| Crystal | Functional | Remark | ε(0) |
|---|---|---|---|
| Si₂₅Se₇₅ glass (at.%) | r2SCAN | a learned potential made the glass | 5.85 |
| 49.3B₂O₃·28.4ZnO·22.4BaO glass | r2SCAN | a learned potential made the glass | 7.64 |
| 82.4HfO₂·17.6Nb₂O₅ glass | r2SCAN | a learned potential made the glass | 20.5 |
| 52.4In₂O₃·29ZnO·8.9Ga₂O₃·9.7SiO₂ glass | r2SCAN | a learned potential made the glass | 15.6 |
| amorphous Zn55Sn24Ga21 oxide | r2SCAN | a learned potential made the glass | 14.2 |
| (HfO₂)₀.₆₆(TiO₂)₀.₂(ZrO₂)₀.₀₈(SiO₂)₀.₀₆ glass | r2SCAN | a learned potential made the glass | 20.0 |
| 50.3TiO₂·17.2Sc₂O₃·27HfO₂·5.5Al₂O₃ glass | r2SCAN | a learned potential made the glass | 21.9 |
| (ZnO)₀.₇₆₅(In₂O₃)₀.₀₉₃(SnO₂)₀.₁₄₂ glass | r2SCAN | a learned potential made the glass | 13.5 |
| 75ZnO·25Ga₂O₃ glass | r2SCAN | a learned potential made the glass | 11.8 |
| amorphous La61Si39 oxide | r2SCAN | a learned potential made the glass | 16.1 |
| Si₀.₉₄Sr₀.₀₆O₀.₄₈N₀.₉₇₄ glass | r2SCAN | a learned potential made the glass | 7.98 |
| 96.9HfO₂·3.1Al₂O₃ glass | r2SCAN | a learned potential made the glass | 17.6 |
| amorphous Ta54Nb21Zr15Hf10 oxide | r2SCAN | a learned potential made the glass | 21.4 |
| amorphous Ge40As10Te43S7 | r2SCAN | a learned potential made the glass | 21.6 |
| amorphous Al43B30Si27 oxynitride with 5% N | r2SCAN | a learned potential made the glass | 5.60 |
| 36.1B₂O₃·63.9SiO₂ glass | r2SCAN | a learned potential made the glass | 3.52 |
| (SnO₂)₀.₇₁(ZnO)₀.₂₉ glass | r2SCAN | a learned potential made the glass | 14.5 |
| 51.5La₂O₃·48.5SiO₂ glass | r2SCAN | a learned potential made the glass | 18.3 |
| 52.6SiO₂·42.1CaO·5.3P₂O₅ glass | r2SCAN | a learned potential made the glass | 7.33 |
| Si₀.₅₈Al₀.₄₂O₀.₆₃₂N₀.₇₇₂ glass | r2SCAN | a learned potential made the glass | 8.04 |
| amorphous Si66Sr24Al10 oxide | r2SCAN | a learned potential made the glass | 7.10 |
| amorphous Hf45Si36Mg13Al6 oxide | r2SCAN | a learned potential made the glass | 11.4 |
| Al₀.₇Si₀.₃O₁.₀₀₄N₀.₄₃ glass | r2SCAN | a learned potential made the glass | 8.74 |
| 27.5Al₂O₃·37.7SiO₂·17.4Y₂O₃·17.4HfO₂ glass | r2SCAN | a learned potential made the glass | 11.0 |
| 67Ta₂O₅·33La₂O₃ glass | r2SCAN | a learned potential made the glass | 17.8 |
| 29.3Al₂O₃·44TiO₂·22.7SiO₂·4La₂O₃ glass | r2SCAN | a learned potential made the glass | 12.9 |
| 62.6Ta₂O₅·37.4ZrO₂ glass | r2SCAN | a learned potential made the glass | 19.9 |
| amorphous Sn60Zn29Mg11 oxide | r2SCAN | a learned potential made the glass | 14.0 |
| amorphous In59Zn27Ga14 oxide | r2SCAN | a learned potential made the glass | 14.9 |
| 76SnO₂·13ZnO·11GeO₂ glass | r2SCAN | a learned potential made the glass | 13.9 |
| Hf₀.₇₅Zr₀.₁₉Al₀.₀₆O₀.₇₈₈N₀.₇₈₈ glass | r2SCAN | a learned potential made the glass | 25.9 |
| Ge₅Si₂₆Se₅₆S₁₃ glass | r2SCAN | a learned potential made the glass | 6.60 |